crystal & space group & method & static k value \\
\hline
monoclinic ordered CuBTe0.25Se1.75 & P2 & hybrid DFT (HSE06) & 8.9 \\